When TiNbS4 (P2/m, No. 10) is calculated with r2SCAN+rVV10, the shear modulus is 33 GPa and the elastic modulus is 80 GPa.

We ran DFT (r2SCAN) on Y3ZrO (Pm-3m, No. 221) and found that its enthalpy of formation is -1.16 eV/atom.

When ScTiB4(021) (Pmmm, No. 47) is calculated with DFT (r2SCAN), the E_vac − E_F is 4.12 eV.

We ran DFT (r2SCAN) on MnFeAs2 (C2/m, No. 12) and found that its D_calc is 6.69 g/cm3, its E_compound − E_competing phases is 46 meV per atom, its E_coh is 3.64 eV/atom and its total DOS at the Fermi energy is 0.62 per eV per atom.

When CsKHgGeTe4 (C2/c, No. 15) is calculated with r2SCAN+rVV10, the net magnetization is 0.00 Bohr magnetons per atom.

When Pd3SnO8 (Pmn21) is calculated with strained cells' stresses (r2SCAN), the P-wave modulus M as provided to AMSET is 329 GPa.

We ran DFT (r2SCAN) on the (20-21) surface of TbScSe2 (P-3m1) and found that its E_vac − E_F is 3.46 eV.

We ran r2SCAN+rVV10 on Hg4Ga2Te6IBr (Pm, No. 6) and found that its D_calc is 6.60 g/cm3, its E_compound − E_competing phases is 29 meV per atom and its E_coh is 2.25 eV/atom.

When CdZnAsP(111) (P2_12_12_1, No. 19) is calculated with DFT (r2SCAN), the surface energy σ is 0.59 J m-2.

We ran DFT (r2SCAN) on orthorhombic ZnSiN2 (Pna2_1, No. 33) and found that its shear modulus is 127 GPa and its elastic modulus is 318 GPa.

We ran DFT (r2SCAN) on the (120) surface of orthorhombic ZnSnN2 (Pna21) and found that its surface energy σ is 1.58 J m-2.

When TaNbNi4Zn2 (P4/mmm, No. 123) is calculated with DFT (r2SCAN), the net magnetization is 0.00 Bohr magnetons per atom.

When KAl3SnP4 (P3m1) (temperature: 300) is calculated with r2SCAN+rVV10, the largest principal value of the r2SCAN BTE lattice thermal conductivity tensor at 300 K is 15.17 W/(m·K), the lattice contribution to the thermal conductivity at 300 K (directional average, single isotope per element, r2SCAN + BTE) is 11.39 W/(m·K), the four-phonon scattering fraction for heat-carrying modes at 300 K from the Boltzmann transport equation with r2SCAN is 12.8 %, the phonon mean free path at 50% cumulative lattice thermal conductivity at 300 K (BTE, r2SCAN) is 29.5 nm, the lattice thermal conductivity along the a axis at 300 K from the Boltzmann transport equation with r2SCAN is 15.17 W/(m·K) and the lattice thermal conductivity along the b axis at 300 K (BTE, r2SCAN) is 15.17 W/(m·K).

We ran DFT (r2SCAN) on calcite-type AlBO3 (temperature: 300) and found that its largest principal value of the r2SCAN BTE lattice thermal conductivity tensor at 300 K is 45.21 W/(m·K), its lattice contribution to the thermal conductivity at 300 K (directional average, single isotope per element, r2SCAN + BTE) is 44.95 W/(m·K), its four-phonon scattering fraction for heat-carrying modes at 300 K from the Boltzmann transport equation with r2SCAN is 3.3 %, its phonon mean free path at 50% cumulative lattice thermal conductivity at 300 K (BTE, r2SCAN) is 36.6 nm, its lattice thermal conductivity along the a axis at 300 K from the Boltzmann transport equation with r2SCAN is 45.21 W/(m·K) and its lattice thermal conductivity along the b axis at 300 K (BTE, r2SCAN) is 45.21 W/(m·K).

We ran DFT (r2SCAN) on NiSO4 (Cmcm) and found that its shear modulus is 60 GPa and its elastic modulus is 148 GPa.

When SrMg2TeO6 (C2/m, No. 12) is calculated with DFT (r2SCAN), the atomic volume is 14.1 Å3/atom.